DFT-r2SCAN gives triclinic TlSbF₈ (P1̄, no. 2) a m*_DOS,e of 0.79 m0, a minimum directional electron effective mass of 0.75 m0, a m*e along the heaviest axis of 0.84 m0, a splitting between the lowest and next conduction bands at the conduction band minimum of 3.23 eV, a hole density-of-states effective mass of 16.90 m0 and a minimum eigenvalue of the hole effective-mass tensor of 4.46 m0.
DFT-r2SCAN predicts that tetragonal Pd₂CuAg₅ (I4mm, no. 107) (non-spin-polarized) has a crystal density of 10.64 g/cc, a cohesion energy of 3.35 eV/atom and a D(EF) of 0.283 per eV per atom.
DFT-PBE gives LiYSn (F-43m) a crystal density of 5.01 g/cc, an energy relative to competing phases of 202 meV atom⁻¹, a cohesion energy of 3.47 eV/atom and a D(EF) of 0.15 per eV per atom.
r2SCAN+rVV10 gives BaYb4Si5 (Cmcm) an E_form of -0.69 eV/atom.
DFT-r2SCAN predicts that Ru: the Ru(0001) surface with 3 N and 2 H added, structure 9309a4 has an energy referenced to the starting point of -0.19 eV.
r2SCAN with independent particles and G0W0's gap, at long wavelengths gives orthorhombic Ca₂(PO₄)I (Pbcm, no. 57) (gap: G0W0, wavelength: 589, thickness: 500) a static refractive index in the independent-particle approximation of 1.80 and a static birefringence Δn (IPA) of 0.033.
r2SCAN+rVV10 gives AuSbTe4 (P2/m) a volume per atom of 30.9 A^3/atom.
HSE06 momentum matrix elements and transition energies predicts that C in AlN has a coefficient of radiative electron capture of 0.486 10⁻¹³ cm³/s.
DFT-r2SCAN predicts that L12 Fe3Ga (Pm-3m) has a max. atomic moment of 2.60 Bohr magnetons, a magnetic polarization J of 1.75 T, a magnitude of the spin polarisation P at the Fermi energy of 48 % and a ferromagnetic stabilization energy relative to the lowest competing magnetic order of 155 meV per magnetic atom. In the lab, Fe3Ga (Fm-3m) shows an ordered moment of 1.5 μB (for Fe, 298 K, site A).
DFT-PBE gives the (001) surface plane of tetragonal CsLa₈Sb₄ (P4/mmm, no. 123) a surface energy γ of 0.08 J m⁻².
DFT-HSE06 predicts that orthorhombic CuAlTe₂ (Pmc2₁, no. 26) has a calculated minimum vertical gap between the valence and conduction bands of 1.75 eV. When CuAlTe2 (I-42d) is measured, the band gap is 2.06 eV (approximate).
DFT-r2SCAN gives trigonal Cu₂Zn₂S₃ (P3m1, no. 156) an E_form of -0.51 eV/atom.
r2SCAN, against HSE06's band edges gives a P atom occupying a S lattice site (P_S) in orthorhombic LiAlS₂ (Pna2₁, no. 33) a donor level below the CBM of 4.37 eV, a dopant's acceptor transition level relative to the VBM of 2.36 eV and a min(ET − EV, EC − ET) for the deepest defect level of 2.36 eV.
DFT-PBEsol predicts that MgVIr2 (Fm-3m) has an E_form of -0.35 eV/atom.
r2SCAN+rVV10 predicts that triclinic Na₅Pb₂Cl₁₃ (P1̄, no. 2) has a total magnetic moment per atom of 0.00 μB per atom.
r2SCAN+rVV10 predicts that tetragonal Zn₂GeS₄ (I4̄, no. 82) has a volume per atom of 20.3 A^3/atom.
DFT-PBE predicts that the (101̄1) surface plane of hexagonal BaSi₂ (P6/mmm, no. 191) has a WF of 3.17 eV.
VASP (PBEsol) gives zinc-doped GaAs with a dopant concentration of 10^16.4 cm⁻³, annealed at 400 °C after growth at 600 °C, an anion share of 0.38 and a hydrogen partial pressure of 10^−1 bar a log₁₀ of the hole density in cm⁻³ of 16.60 and a μ − μ_sat of -1.04 eV.
Our DFT code (r2SCAN) gives WS₂ co-doped with 10^18 cm⁻³ Ta and 10^19.3 cm⁻³ Cl and grown at 650 °C with an anion share of 0.3 (remark: in holes, at the solubility limit) a log10 of the maximum achievable doping in cm⁻³ of 0.6634.
DFT-r2SCAN predicts that hexagonal CsPt₃Tl₅ (P6/mmm, no. 191) has a volume per atom of 29.9 A^3/atom.
r2SCAN+rVV10 gives cubic LuAuBi (F4̄3m, no. 216) a volume per atom of 26.1 A^3/atom.
Our DFT code (PBEsol) gives HfO2: polar orthorhombic HfO2 with 1 H added, in charge state +1, structure 1d3010 an energy referenced to the starting point of -0.55 eV.
r2SCAN+rVV10 gives the (001) surface of SrNi2Sb2 (I4/mmm) (no spin) a surface energy γ of 0.93 J m⁻².
r2SCAN+rVV10 gives the (001) surface plane of tetragonal Bi₂ThO₄Cl₂ (I4/mmm, no. 139) an ionisation potential (IP) with the slab's exchange-correlation functional of 7.83 eV and an E_vac − E_CBM with the slab's XC functional of 5.14 eV.
VASP (PBEsol) predicts that the Cu Σ5(210) GB with both B and Zr has a grain boundary energy of -0.950 J m⁻², a work of separation W_sep of 3.63 J m⁻² and a GB expansion δz of 0.990 Å.
DFT-r2SCAN predicts that tetragonal AcOBr (P4/nmm, no. 129) has an electronic part of the relative permittivity at the r²SCAN level of 4.12.
DFT-r2SCAN gives rhombohedral PaPt₆B₂ (R3̄m, no. 166) (remark: the magnetic order is undecided) a total magnetic moment per atom of 0.10 μB per atom.
VASP (PBEsol with hybrid band edges) gives Ga-doped Ge (10^19.5 cm⁻³) grown at 900 °C (remark: in holes, at the solubility limit) a log10 of the maximum achievable doping in cm⁻³ of 20.67.
VASP (PBEsol with hybrid band edges) gives SnSe, doped with 10^16.3 cm⁻³ Na, grown at 700 °C with anion share 1 (remark: in holes, at the solubility limit) a log10 of the maximum achievable doping in cm⁻³ of 20.44.
DFT-r2SCAN predicts that cubic NaCaPtSn (F4̄3m, no. 216) has an E_form of -0.61 eV/atom.
DFT-r2SCAN gives monoclinic CrAsP (C2/m, no. 12) an E_form of -0.20 eV/atom.
r2SCAN+rVV10 predicts that the (110) surface of LaCoSn2 (Cmcm) (no spin) has a surface energy γ of 1.19 J m⁻².